Computed values

NbTa3As4P4 (space group Cm) / DFT-PBEsol / average distance from Nb to its 11 nearest neighbors 2.783 angstrom / average distance from Ta to its 11 nearest neighbors 2.792 angstrom